Computed values

transition-state theory on optB88-vdW//r²SCAN+rVV10 gives the reaction Ru(tmm)(CO)3 → Ru(CO)3* + tmm* (Ru(tmm)(CO)3 = tricarbonyl(trimethylenemethane)ruthenium) at a full inhibitor layer of 1-hexyne (bound by BuCCH → C6H9* + ½ H2; 6.1 per nm²) on clean Cu(111) surface (1.48 nm² surface unit cell, gas-phase pressure of 10 Pa) (remark: not checked against measurements; from a constrained structure, not a true saddle; the final products' energy is unknown; the inhibitors move aside, over an unknown barrier; with estimated vibrations) a base-10 logarithm of the per-site net rate in s⁻¹ at 150 °C, assuming no competing reactions of -50.4, a base-10 logarithm of the per-site net rate in s⁻¹ at 250 °C, assuming no competing reactions of -40.9 and a base-10 logarithm of the per-site net rate in s⁻¹ at 350 °C, assuming no competing reactions of -34.4. transition-state theory on optB88-vdW//r²SCAN+rVV10 gives the reaction hexyne → C6H10* (in which its C bonds to the surface's N; hexyne = 3-hexyne) on pristine TiN(100) (1.16 nm² surface unit cell, gas-phase pressure of 10 Pa) (remark: r2SCAN+rVV10 missed its lab check on sticking probabilities; the product can fall back, so it assumes a further step that takes 1 s; with estimated vibrations) a base-10 logarithm of the per-site net rate in s⁻¹ at 150 °C, assuming no competing reactions of -3.9, a base-10 logarithm of the per-site net rate in s⁻¹ at 250 °C, assuming no competing reactions of -5.7, a base-10 logarithm of the per-site net rate in s⁻¹ at 350 °C, assuming no competing reactions of -6.9 and a base-10 logarithm of the per-site net rate in s⁻¹ at 450 °C, assuming no competing reactions of -7.7. transition-state theory on optB88-vdW//r²SCAN+rVV10 gives the reaction Mo(CO)6 → Mo(CO)5* + CO* at a full inhibitor layer of benzotriazole (bound by benzotriazole → C6H5N3*; 2.0 per nm²) on clean Mo(110) surface (1.54 nm² surface unit cell, gas-phase pressure of 10 Pa) (remark: not checked against measurements; a higher saddle may lie on the way; from a constrained structure, not a true saddle; the inhibitors move aside, over an unknown barrier; the product can fall back, so it assumes a further step that takes 1 s; with estimated vibrations) a base-10 logarithm of the per-site net rate in s⁻¹ at 150 °C, assuming no competing reactions of 4.2, a base-10 logarithm of the per-site net rate in s⁻¹ at 250 °C, assuming no competing reactions of 1.2 and a base-10 logarithm of the per-site net rate in s⁻¹ at 350 °C, assuming no competing reactions of -1.4. transition-state theory on HSE06-D3(BJ)//r²SCAN+rVV10 predicts that the reaction Si(nPr)(OMe)3 → Si(nPr)(OMe)2* + OMe* (opening one of the surface's Si-Si bonds; Si(nPr)(OMe)3 = trimethoxy(propyl)silane) on H/Si(100)-(2×1) at one H per dimer atom (1.18 nm² surface unit cell, gas-phase pressure of 10 Pa) (remark: r2SCAN+rVV10 missed its lab check on sticking probabilities; the product can fall back, so it assumes a further step that takes 1 s; with estimated vibrations) has a base-10 logarithm of the per-site net rate in s⁻¹ at 150 °C, assuming no competing reactions of -18.9, a base-10 logarithm of the per-site net rate in s⁻¹ at 250 °C, assuming no competing reactions of -17.3, a base-10 logarithm of the per-site net rate in s⁻¹ at 350 °C, assuming no competing reactions of -17.3 and a base-10 logarithm of the per-site net rate in s⁻¹ at 450 °C, assuming no competing reactions of -17.3. transition-state theory on optB88-vdW//r²SCAN+rVV10 gives the reaction [I]* + Hf(NMe2)4 → NMe2* + [I]Hf(NMe2)3 (Hf(NMe2)4 = tetrakis(dimethylamido)hafnium) at a full inhibitor layer of iodoethane (bound by EtI → C2H4* + I* + ½ H2; 2.7 per nm²), less one molecule per cell, on clean W(110) surface (1.48 nm² surface unit cell, gas-phase pressure of 10 Pa) (remark: not checked against measurements; from a constrained structure, not a true saddle; the reference layer relaxed to a lower form; with estimated vibrations) a base-10 logarithm of the per-site net rate in s⁻¹ at 150 °C, assuming no competing reactions of -4.8, a base-10 logarithm of the per-site net rate in s⁻¹ at 250 °C, assuming no competing reactions of -5.2 and a base-10 logarithm of the per-site net rate in s⁻¹ at 350 °C, assuming no competing reactions of -5.4. transition-state theory on HSE06-D3(BJ)//r²SCAN+rVV10 predicts that the reaction [C2H5O]* + MoO2Cl2 → Cl* + [C2H5O]MoO2Cl at a full inhibitor layer of ethanol (bound by EtOH + OH* → C2H5O* + H2O; 4.7 per nm²), less one molecule per cell, on amorphous Ta2O5 with 4.7 OH/nm² (1.27 nm² surface unit cell, gas-phase pressure of 10 Pa) (remark: not checked against measurements; in the adsorbed product the ligand only bridges to the surface; no saddle was found; one patch of a glass that a learned potential made; the products lie above the transition state; the slab has a lower form; with estimated vibrations) has a base-10 logarithm of the per-site net rate in s⁻¹ at 250 °C, assuming no competing reactions of 3.8, a base-10 logarithm of the per-site net rate in s⁻¹ at 400 °C, assuming no competing reactions of 3.8 and a base-10 logarithm of the per-site net rate in s⁻¹ at 550 °C, assuming no competing reactions of 3.5. transition-state theory on ωB97M-V//r²SCAN+rVV10 gives the reaction O-H* + MoO2Cl2 → O-MoO2Cl* + HCl at a full inhibitor layer of ethanol (bound by EtOH + OH* → C2H5O* + H2O; 3.4 per nm²), less one molecule per cell, on amorphous SiO2 with 4.1 OH/nm² (1.45 nm² surface unit cell, gas-phase pressure of 10 Pa) (remark: not checked against measurements; one patch of a glass that a learned potential made; the slab has a lower form; with estimated vibrations) a base-10 logarithm of the per-site net rate in s⁻¹ at 250 °C, assuming no competing reactions of -0.2, a base-10 logarithm of the per-site net rate in s⁻¹ at 400 °C, assuming no competing reactions of -0.2 and a base-10 logarithm of the per-site net rate in s⁻¹ at 550 °C, assuming no competing reactions of -0.2. transition-state theory on r²SCAN+rVV10 predicts that the reaction Hf(MeCp)2Me(OMe) → Hf(MeCp)2(OMe)* + Me* (Hf(MeCp)2Me(OMe) = methoxo(methyl)bis(methylcyclopentadienyl)hafnium) at a full inhibitor layer of butanal (bound by butanal → C4H7O* + ½ H2; 3.8 per nm²) on clean Ru(0001) surface (1.57 nm² surface unit cell, gas-phase pressure of 10 Pa) (remark: not checked against measurements; a product has no bond to the surface, and might desorb; the product can fall back, so it assumes a further step that takes 1 s; with estimated vibrations) has a base-10 logarithm of the per-site net rate in s⁻¹ at 150 °C, assuming no competing reactions of -16.1, a base-10 logarithm of the per-site net rate in s⁻¹ at 250 °C, assuming no competing reactions of -16.4 and a base-10 logarithm of the per-site net rate in s⁻¹ at 350 °C, assuming no competing reactions of -16.6. transition-state theory on r²SCAN+rVV10 gives the reaction O-H* + Hf(MeCp)2Me(OMe) → O-Hf(MeCp)2Me* + MeOH (Hf(MeCp)2Me(OMe) = methoxo(methyl)bis(methylcyclopentadienyl)hafnium) on (0001) surface of β-Si3N4 with 6.0 OH and 6.0 NH groups per square nanometre (1.50 nm² surface unit cell, gas-phase pressure of 10 Pa) (remark: this method missed its lab check on sticking probabilities; the slab has a lower form) a base-10 logarithm of the per-site net rate in s⁻¹ at 150 °C, assuming no competing reactions of -1.9, a base-10 logarithm of the per-site net rate in s⁻¹ at 250 °C, assuming no competing reactions of -2.5, a base-10 logarithm of the per-site net rate in s⁻¹ at 350 °C, assuming no competing reactions of -2.8 and a base-10 logarithm of the per-site net rate in s⁻¹ at 450 °C, assuming no competing reactions of -3.1. transition-state theory on ωB97M-V//r²SCAN+rVV10 predicts that the reaction WF6 → WF5* + F* on amorphous Al2O3 with 7.2 OH/nm² (1.11 nm² surface unit cell, gas-phase pressure of 10 Pa) (remark: r2SCAN+rVV10 missed its lab check on sticking probabilities; a higher saddle may lie on the way; includes a surface proton's move; one patch of a glass that a learned potential made; other bonds change too; the product can fall back, so it assumes a further step that takes 1 s; the saddle may be that of another motion; the slab has a lower form) has a base-10 logarithm of the per-site net rate in s⁻¹ at 150 °C, assuming no competing reactions of -2.4, a base-10 logarithm of the per-site net rate in s⁻¹ at 250 °C, assuming no competing reactions of -1.7, a base-10 logarithm of the per-site net rate in s⁻¹ at 350 °C, assuming no competing reactions of -1.3 and a base-10 logarithm of the per-site net rate in s⁻¹ at 450 °C, assuming no competing reactions of -2.2. transition-state theory on r²SCAN+rVV10 predicts that the reaction O-H* + MoO2Cl2 → O-MoO2Cl* + HCl at a full inhibitor layer of butanethiol (bound by BuSH + OH* → C4H9S* + H2O; 4.1 per nm²), less one molecule per cell, on a-WO3 surface (4.1 OH nm⁻²) representing the native oxide of tungsten (1.46 nm² surface unit cell, gas-phase pressure of 10 Pa) (remark: not checked against measurements; one patch of a glass that a learned potential made; with estimated vibrations) has a base-10 logarithm of the per-site net rate in s⁻¹ at 250 °C, assuming no competing reactions of -3.8, a base-10 logarithm of the per-site net rate in s⁻¹ at 400 °C, assuming no competing reactions of -3.2 and a base-10 logarithm of the per-site net rate in s⁻¹ at 550 °C, assuming no competing reactions of -2.7. transition-state theory on r²SCAN+rVV10 predicts that the reaction [C6H6N]* + HfCl4 → Cl* + [C6H6N]HfCl3 at a full inhibitor layer of aniline (bound by aniline + OH* → C6H6N* + H2O; 3.8 per nm²) on disordered RuO2 layer on Ru(0001), with 3.8 OH per nm² (a model of ruthenium's native oxide) (1.57 nm² surface unit cell, gas-phase pressure of 10 Pa) (remark: not checked against measurements; from a constrained structure, not a true saddle; one patch of a glass that a learned potential made; the products lie above the transition state; with estimated vibrations) has a base-10 logarithm of the per-site net rate in s⁻¹ at 150 °C, assuming no competing reactions of -6.5, a base-10 logarithm of the per-site net rate in s⁻¹ at 250 °C, assuming no competing reactions of -5.6 and a base-10 logarithm of the per-site net rate in s⁻¹ at 350 °C, assuming no competing reactions of -5.0. transition-state theory on ωB97M-V//r²SCAN+rVV10 gives the reaction C2H5O* + H2O → EtOH + OH* at a full inhibitor layer of ethanol (bound by EtOH + OH* → C2H5O* + H2O; 5.9 per nm²) on amorphous HfO2 with 6.7 OH per nm² (1.19 nm² cell, gas at 10 Pa) (remark: r2SCAN+rVV10 missed its lab check on layers' densities and losses; one patch of a glass that a learned potential made; the reference surface relaxed to a lower form) a base-10 logarithm of the per-site net rate in s⁻¹ at 150 °C, assuming no competing reactions of 3.1, a base-10 logarithm of the per-site net rate in s⁻¹ at 250 °C, assuming no competing reactions of 3.8, a base-10 logarithm of the per-site net rate in s⁻¹ at 350 °C, assuming no competing reactions of 3.5 and a base-10 logarithm of the per-site net rate in s⁻¹ at 450 °C, assuming no competing reactions of 3.2. transition-state theory on r²SCAN+rVV10 predicts that the reaction MoCl5 → MoCl4* + Cl* at a full inhibitor layer of acetylacetone (enol) (bound by Hacac → C5H7O2* + ½ H2; 2.7 per nm²), less one molecule per cell, on bare Co(0001) (1.47 nm² cell, gas at 10 Pa) (remark: not checked against measurements; the product can fall back, so it assumes a further step that takes 1 s; with estimated vibrations) has a base-10 logarithm of the per-site net rate in s⁻¹ at 250 °C, assuming no competing reactions of -2.9, a base-10 logarithm of the per-site net rate in s⁻¹ at 400 °C, assuming no competing reactions of -2.3 and a base-10 logarithm of the per-site net rate in s⁻¹ at 550 °C, assuming no competing reactions of -1.8. transition-state theory on ωB97M-V//r²SCAN+rVV10 predicts that the reaction Ru(dmbd)(CO)3 → Ru(dmbd)(CO)2* + CO (Ru(dmbd)(CO)3 = tricarbonyl(2,3-dimethylbutadiene)ruthenium) on AlN(0001) with 3/4 ML NH2 and 1/4 ML NH3 on the top-layer Al atoms (1.00 nm² surface unit cell, gas-phase pressure of 10 Pa) (remark: r2SCAN+rVV10 missed its lab check on sticking probabilities; a lower path may exist; the polar slab has an unscreened field; the saddle may be that of another motion) has a base-10 logarithm of the per-site net rate in s⁻¹ at 150 °C, assuming no competing reactions of -12.5, a base-10 logarithm of the per-site net rate in s⁻¹ at 250 °C, assuming no competing reactions of -10.1, a base-10 logarithm of the per-site net rate in s⁻¹ at 350 °C, assuming no competing reactions of -8.4 and a base-10 logarithm of the per-site net rate in s⁻¹ at 450 °C, assuming no competing reactions of -7.2. transition-state theory on HSE06-D3(BJ)//r²SCAN+rVV10 predicts that the reaction Mo(NMe2)4 → Mo(NMe2)3* + NMe2* (with further changes of bonds; Mo(NMe2)4 = tetrakis(dimethylamido)molybdenum) on Cu2O(100) surface bearing 5.6 bridging OH groups per nm², representing the native oxide of copper (1.43 nm² surface unit cell, gas-phase pressure of 10 Pa) (remark: r2SCAN+rVV10 missed its lab check on sticking probabilities; a lower path may exist; its electronic state is in doubt; other bonds change too; the product can fall back, so it assumes a further step that takes 1 s; with estimated vibrations) has a base-10 logarithm of the per-site net rate in s⁻¹ at 150 °C, assuming no competing reactions of 0.2, a base-10 logarithm of the per-site net rate in s⁻¹ at 250 °C, assuming no competing reactions of -1.1, a base-10 logarithm of the per-site net rate in s⁻¹ at 350 °C, assuming no competing reactions of -3.5 and a base-10 logarithm of the per-site net rate in s⁻¹ at 450 °C, assuming no competing reactions of -5.3. transition-state theory on HSE06-D3(BJ)//r²SCAN+rVV10 gives the reaction [C6H5N]H* + HfCl4 → [C6H5N]HfCl3* + HCl at a full inhibitor layer of aniline (bound by aniline + OH* → C6H6N* + H2O; 3.6 per nm²) on (0001) surface of wurtzite CoO bearing 5.7 bridging OH groups per square nanometre, representing cobalt native oxide (1.40 nm² surface unit cell, gas-phase pressure of 10 Pa) (remark: not checked against measurements; from a constrained structure, not a true saddle; other bonds change too; the products lie above the transition state; with estimated vibrations) a base-10 logarithm of the per-site net rate in s⁻¹ at 150 °C, assuming no competing reactions of -30.2, a base-10 logarithm of the per-site net rate in s⁻¹ at 250 °C, assuming no competing reactions of -21.5 and a base-10 logarithm of the per-site net rate in s⁻¹ at 350 °C, assuming no competing reactions of -15.7. transition-state theory on optB88-vdW//r²SCAN+rVV10 predicts that the reaction Hacac → acac* + H* (by O-H scission; Hacac = acetylacetone (enol)) on hydroxylated monoclinic ZrO2(-111) with 4.5 bridging OH nm⁻² (1.33 nm² surface unit cell, gas-phase pressure of 10 Pa) (remark: r2SCAN+rVV10 missed its lab check on sticking probabilities; a lower path may exist; the product can fall back, so it assumes a further step that takes 1 s) has a base-10 logarithm of the per-site net rate in s⁻¹ at 150 °C, assuming no competing reactions of 3.4, a base-10 logarithm of the per-site net rate in s⁻¹ at 250 °C, assuming no competing reactions of 0.1, a base-10 logarithm of the per-site net rate in s⁻¹ at 350 °C, assuming no competing reactions of -2.2 and a base-10 logarithm of the per-site net rate in s⁻¹ at 450 °C, assuming no competing reactions of -3.9. transition-state theory on HSE06-D3(BJ)//r²SCAN+rVV10 predicts that the reaction Si-H* + aniline → Si-NHPh* + H2 on 4H-SiC(0001) with 1 ML of H (one atop each surface Si) (0.98 nm² surface unit cell, gas-phase pressure of 10 Pa) (remark: r2SCAN+rVV10 missed its lab check on sticking probabilities; on the hexagonally stacked one of this polytype's two terraces) has a base-10 logarithm of the per-site net rate in s⁻¹ at 150 °C, assuming no competing reactions of -17.1, a base-10 logarithm of the per-site net rate in s⁻¹ at 250 °C, assuming no competing reactions of -14.0, a base-10 logarithm of the per-site net rate in s⁻¹ at 350 °C, assuming no competing reactions of -11.9 and a base-10 logarithm of the per-site net rate in s⁻¹ at 450 °C, assuming no competing reactions of -10.4.